Computed values

Compound	Space group	System	Functional	Remark	Energy relative to the P1 ordering with 59% unlike pairs [meV/atom]
Co₂Ni₃Pt₅Cu₆	P1	P1 order with 62% unlike pairs	BEEF-vdW	doubtful: it includes the strain energy of another functional's geometry	3.107